{"compound": "InAl₅N₆", "space_group": "Cm", "system": "v_Al⁰ defect (site 1 of 5), 36-atom supercell", "method": "DFT (r2SCAN)", "remark": "doubtful", "largest spin moment on one atom [μB]": 0.475}
{"compound": "K₂NaCl₃", "space_group": "P-3m1", "system": "Hᵢ⁰ defect, 24-atom supercell", "method": "DFT-PBE", "remark": "doubtful", "largest spin moment on one atom [μB]": 0.236}
{"compound": "CoCl₂", "space_group": "P-3m1", "system": "ultrathin sheet, layer count 1", "method": "LDA (VWN)+U", "largest spin moment on one atom [μB]": 2.664}
{"compound": "NaCoF₄", "space_group": "Cmmm", "system": "(010) slab, 3.6 Å thick film", "method": "PBEsol+U", "largest spin moment on one atom [μB]": 3.254}
{"compound": "HfSiC₂", "system": "thin film exposing the (11-20) face, about 10 Å thick, orientation given in the ordered crystal's axes, with vanadium in place of the outermost hafnium", "method": "DFT (r2SCAN)", "largest spin moment on one atom [μB]": 0.649}
{"compound": "CoNiBr₄", "space_group": "C2/m", "system": "ultrathin sheet, 2 ML", "method": "rev-vdW-DF2", "largest spin moment on one atom [μB]": 2.367}
{"compound": "SrSc₂ZrO₆", "space_group": "Pmc2₁", "system": "v_Sc⁰ defect, 40-atom supercell", "method": "DFT-PBEsol", "largest spin moment on one atom [μB]": 0.576}
{"compound": "Ge3Si3N8", "space_group": "P-6", "system": "Bi substituting for Ge, 1 in 6", "method": "r2SCAN+rVV10", "largest spin moment on one atom [μB]": 0.217}